Computed values

formula	space group	case	functional	remark	result
baddeleyite (ZrO2)	-	Mn replacing Zr (Mn_Zr), charge -1, spin 2, about C1 symmetry, nucleus: Zr with 7 O at 2.05 to 2.28 Å, 3.13 Å from the atom with the most spin	HSE06 hybrid DFT	hardly checked against measurements for such a metal; the isotropic part is numerically unsure by about 3 MHz; the isotropic part lacks core polarization	⁹¹Zr hyperfine interaction tensor eigenvalue closest to zero -2.44 MHz; ⁹¹Zr principal hyperfine coupling constant of intermediate magnitude -2.91 MHz; largest-magnitude principal value of the ⁹¹Zr hyperfine tensor -3.96 MHz
amorphous phase of In-Ga-Zn-O with 2:1:2 cation stoichiometry	-	Ga atom (bonded to 5 O; 3.89 Å from the defect) at interstitial H (charge +1; as a hydroxyl; nearest metals Ga at 2.4 Å, Zn at 2.4 Å, Ga at 2.9 Å, Zn at 3.0 Å and In at 3.3 Å)	r2SCAN meta-GGA	not checked against measurements; a learned potential made the glass; without the cell's charged background, about 0.2 eV higher per unit of positive charge; with the core hole its sign may differ	Ga 1s binding energy shift in the initial-state approximation, relative to the Ga mean in the pristine film -0.01 eV; defect-induced initial-state shift in the Ga 1s binding energy of the same atom 0.09 eV
bare Ru(0001) surface	-	band of the up-and-down vibration of H bonded to three Ru (one mode per cell) at the reacting site after the step Me* → CH2* + H* (earlier: Me is adsorbed alone), cell area 1.0 nm²	DFT (PBEsol)	such values missed their lab check in r2SCAN+rVV10; the product may have lower forms	band position (harmonic approximation) 1193 cm^-1
amorphous phase of In-Ga-Zn-O with 1:3:6 cation stoichiometry	-	Ga atom (neighbours O at 1.86, 1.87 and 1.91 Å; nearest metal Zn at 3.03 Å; 2.13 Å from the defect) with the most spin in its sphere at an O vacancy holding one H (charge 0; as H on metal; the missing O was bonded to 1 In, 1 Ga and 1 Zn; nearest metals Ga at 2.1 Å, Zn at 2.2 Å, In at 2.2 Å, Zn at 3.3 Å and Zn at 3.5 Å)	LAK on r²SCAN geometries	a learned potential made the glass; it may ionize in a larger cell; this form is never the stable one in HSE06	l = 0 component of the spin population in the atom's PAW augmentation sphere 0.197 electrons; p-orbital spin population in the atom's PAW sphere 0.128 electrons; atomic d spin population ρd within the PAW radius -0.005 electrons
cleavage of CO2* into CO* and O* on NiSi(111) with Ni/Si termination and 8.6 preadsorbed CO per nm²	-	surface cell area 1.16 nm²	RPBE//rev-vdW-DF2	not checked against measurements; the layer rearranges into a higher form than its reference, and a lower one may exist; the surface itself rearranges	ΔE of reaction with adsorbates at infinite separation -0.31 eV
Mg-doped GaSb (F-43m, 5.5×10²⁰ cm⁻³, 3.12% of Ga sites substituted)	-	neutral dopants in a periodic supercell, lattice constants fixed at the undoped r2SCAN+rVV10 values, without SOC	LAK on r²SCAN geometries	not checked against measurements	undoped-host L-valley offset EL − Ec 0.126 eV; shift of the L-point conduction band valley relative to EC after doping -0.015 eV; Δ-valley energy at 0.81 Γ–X relative to the CBM (undoped) 0.455 eV; doping-induced shift of the conduction band valley at 0.81 of the way from Γ to X relative to the band edge -0.020 eV
amorphous phase of In-Ga-Zn-O with 10:1:1 cation stoichiometry	-	O atom (bonded to 3 In and 1 Ga at 1.87 to 2.34 Å), defect-free quenched configuration #7	r²SCAN with semicore states	such values missed their lab check; a learned potential made the glass	¹⁷O quadrupolar coupling constant C_Q -2.70 MHz
interstitial C defect in the near-interface region of a SiO2/4H-SiC(11-20) stack	-	at a depth of 4.6 Å in amorphous SiO2 from interface 2, first shell of 1 O + 1 Si for defect charge +2 and 1 O + 2 Si for -2	HSE06 hybrid DFT	one site in one model	net spin magnetic moment in charge state 0 0.00 μ_B; closest-neighbor bond length of the C atom, to O, charge state 0 1.218 angstrom; IAO partial charge on C (charge state 0) -0.21 e
bare α-Al2O3(0001)	-	band of the antisymmetric N-C stretch of CH3 bonded to N (the higher in wavenumber of 2 such; one mode per cell) at the reacting site after the step SiMe2(NMe2)2 → SiMe2(NMe2)* + NMe2*, 1.4 nm² cell	r²SCAN+rVV10	other bonds also changed, which the equation doesn't show; the product may have lower forms	avg. bond length (stretching bonds) 1.443 angstrom; longitudinal interatomic force constant (Cartesian IFC) of the bond 21.2 eV/Å²
amorphous SiOₓ with x = 1.5 (modelled as Si44O66)	-	reaction Si-O + H2 → Si-H + H-O of one molecule with one Si-O bond, at one 1.65 Å bond picked for a low product, with the attacked Si bonded to 2 O and 2 Si, and the leaving O to 2 Si at an angle of 153° to the bond	rev-vdW-DF2 on r²SCAN+rVV10 geometries	not checked against measurements; the glass is a bond-switching model	reactant complex energy with respect to the isolated molecule and the empty glass 0.09 eV
Hf1 O4 Zr1	#65	Be replacing Hf (Be_Hf)	r2SCAN meta-GGA	-	N_unpaired (q = +2) 0.0; N_unpaired (q = +1) 1; N_unpaired (q = 0) 0.0; N_unpaired (q = -2) 0.0
4H-SiC	P63mc	Cl on C's site next to N on C's site, 4H polytype, charge -1, spin 1/2, on the hexagonal site of C and the hexagonal site of C, about C1 symmetry, nucleus: C with 4 Si at 1.84 to 1.90 Å, 1.84 Å from the atom with the most spin	DD-PBE0 on HSE06 geometries	-	isotropic HFCC for ¹³C 28.3 MHz; anisotropic ¹³C HFC A_aniso (A∥ = A_iso + 2A_aniso) 1.87 MHz; net unpaired spin inside the atomic Voronoi polyhedron 0.032 electrons
P42/nmc tetragonal HfO2 containing 3.12% barium and 3.12% molybdenum on the metal sites	-	fully relaxed, single Hf30BaMoO64 SQS	r²SCAN+rVV10	not checked against measurements; the tetragonal cell is distorted, and is tetragonal only on average	BH 178 GPa; shear modulus (Voigt–Reuss–Hill average) 34 GPa
O_i in the interfacial region of HfO2 on Si(001)	-	0.7 Å into the Si from interface 1, the upper (001) face of Si against HfO2, bonded to 2 Hf + 1 Si at charge 0, bonded to 3 Hf at charge -2	HISS	one site in one model; a metastable level in HSE06; includes a wider rearrangement of the stack; its rebonding leaves an atom further out short of a bond; not converged with the cell's size; its depth differs with its charge; the same calculation in HSE06 missed its lab check	(-1/-2) charge transition level above the Si VBM 0.71 eV
α-cristobalite SiO2(101) with 4.9 single silanols per nm²	-	band of the Si-O stretch of OH bonded to Si (mixed with the bend of OH bonded to Si; motion of the slab's own bonds; 7 modes per cell) at the reacting site before the step O-H* + Si(nPr)(OMe)3 → O-Si(OMe)3* + C3H8, 1.6 nm² cell	r²SCAN+rVV10	-	avg. bond length (stretching bonds) 1.630 angstrom; longitudinal interatomic force constant (Cartesian IFC) of the bond 26.3 eV/Å²; relative weight of the specified vibration in the band 57 %
amorphous In-Ga-Zn oxide (In:Ga:Zn = 5:1:6)	-	O atom (bonded to 2 In, 1 Ga and 1 Zn; 2.90 Å from the defect) at interstitial H (charge -1; as a hydroxyl; nearest metals Ga at 2.4 Å, In at 2.5 Å, Ga at 2.5 Å, Zn at 2.6 Å and Zn at 2.6 Å)	r2SCAN meta-GGA	not checked against measurements; a learned potential made the glass; it may ionize in a larger cell; metals trap two of the electrons, and in HSE06 such forms are almost never as stable as charge +1; includes a lasting rearrangement of the glass; without the cell's charged background, about 0.2 eV higher per unit of positive charge; with the core hole its sign may differ	O 1s binding energy shift in the initial-state approximation, relative to the O mean in the pristine film -0.09 eV; defect-induced initial-state shift in the O 1s binding energy of the same atom 0.05 eV
PbF2(111) in the β phase	-	reaction Pb* + 2 F* + HI(g) → Pb vacancy + PbFI(g) + HF(g) at a top Pb atom (originally bonded to 7 F), 1.35 nm² surface cell	rev-vdW-DF2//r²SCAN+rVV10	r2SCAN+rVV10 missed its lab check on which materials etch; may include a rearrangement of the surface; the vacancy's form may be peculiar to r2SCAN+rVV10	energy change of the overall reaction per etched atom 2.71 eV
monoclinic HfO2	P21/c	C on O's site next to Nb on Hf's site, charge +3, on the O site with 3 Hf at 2.04 to 2.14 Å, atom: O with 1 C at 1.50 Å, 1 Nb at 2.12 Å and 2 Hf at 2.33 to 2.51 Å, 1.5 Å from the defect	PBEsol ΔSCF on r²SCAN geometries	such values missed their lab check	O 1s XPS chemical shift vs. the equivalent site in the defect-free crystal 2.25 eV; O 1s core-level binding energy shift relative to the average over O sites in the perfect crystal 2.01 eV
InP(110) surface without adsorbates	-	neutral O atom on P's site, 1.47 nm² surface cell	rev-vdW-DF2//r²SCAN+rVV10	r2SCAN+rVV10 missed its lab check	surface segregation energy from the 6th atomic layer, negative if favorable -0.59 eV; subsurface segregation energy from layer 6 to layer 2, negative if favored -0.19 eV; subsurface segregation energy from layer 6 to layer 3, negative if favored 0.05 eV; layer-6-to-layer-4 segregation energy, negative values favour segregation -0.04 eV
Cl-terminated Si(100)-(2×1) (one Cl per dimer atom)	-	one impact of a neutral 25 eV Kr atom, 0° incidence (along the normal), aimed 0.1 Å from the top Si atom, passing an Cl 1.9 Å above the top at 0.75 Å and an Si at the top at 0.10 Å, slab temperature 0 K, depths from the uppermost host atom, positive into the slab	r²SCAN molecular dynamics	one trajectory, not a mean	ΔE_pot(t = 56.4 fs) 3.06 eV; ΔE_pot(t = 73.4 fs) 6.64 eV; ΔE_pot(t = 122.7 fs) 15.20 eV; ΔE_pot(t = 248.4 fs) 15.75 eV; ΔE_pot(t = 371.4 fs) 13.36 eV; ΔE_pot(t = 449.4 fs) 13.76 eV
Al diffusion along the Σ5 (310)[001] symmetric tilt grain boundary in fcc Ir	-	-	r2SCAN meta-GGA	this method missed its lab check	ΔE_seg (reference: most stable solute site in bulk Ir, negative = segregation favored) -0.18 eV
amorphous Na2Si2O5	-	one He atom, at one cell's bottleneck, in a ring of 3 Na, 2 Si and 5 O atoms, centred 1.96 Å from the nearest atom of the undisturbed glass, closest contact He to Na 2.12 Å	PBE0-D3(BJ) on r²SCAN+rVV10 geometries	not checked against measurements; a learned potential made the glass	percolation barrier for permeation through the glass, measured from the free gas 0.40 eV; diffusion energy barrier ΔE_diff (top of the easiest pathway through the glass, with the lowest-energy site as zero) 0.45 eV
amorphous In-Ga-Zn oxide (In:Ga:Zn = 2:3:1)	-	O atom (of a hydroxyl; neighbours Ga at 1.89 Å (which has 4 O), Ga at 1.92 Å (5 O); H at 0.972 Å; 0.97 Å from the defect) at interstitial H (charge -1; as a hydroxyl; nearest metals Ga at 2.6 Å, Ga at 2.6 Å, Ga at 2.8 Å, Ga at 3.4 Å and Zn at 3.4 Å)	r2SCAN meta-GGA	not checked against measurements; a learned potential made the glass; it may ionize in a larger cell; metals trap two of the electrons, and in HSE06 such forms are almost never as stable as charge +1; without the cell's charged background, about 0.2 eV higher per unit of positive charge; with the core hole its sign may differ	O 1s binding energy shift in the initial-state approximation, relative to the O mean in the pristine film 1.39 eV; defect-induced initial-state shift in the O 1s binding energy of the same atom 0.57 eV
Al1 Ga1 Sb2	#115	Ba replacing Ga (Ba_Ga), ordered phase of the alloy	HSE06 hybrid DFT	a further charge may be stable; not checked against measurements	highest stable charge state 0.00 e; lowest thermodynamically stable charge state -1 e